amorphous In-Ga-Zn-O (In:Ga:Zn = 3:1:1), O atom (bonded to 3 In and 1 Ga; 2.47 Å from the defect) at an O vacancy with one H 2.8 Å away (charge -1; as H on metal; the missing O was bonded to 3 In; the metals nearest to the vacant site are In at 1.6 Å, In at 1.8 Å, In at 2.3 Å, In at 3.2 Å and Ga at 3.6 Å) by LAK on r2SCAN geometries (remark: such values missed their lab check; a learned potential made the glass; it may ionize in a larger cell; metals trap two of the electrons, and in HSE06 such forms are almost never as stable as charge +1) => ¹⁷O quadrupole coupling C_Q (eQV_zz/h) -2.09 MHz